r2SCAN+D3(BJ)-ATM run on SnPt2O6 (C2/m) (remark: doubtful) finished: direction-averaged hole mass mh (harmonic mean) = 2.315 m0
PBEsol run on Mn3Cr4CeO12 (Im-3) (remark: not the ground state) finished: electron spin polarization in an energy window around EF = -64.27 %, largest on-site spin moment = 3.204 μ_B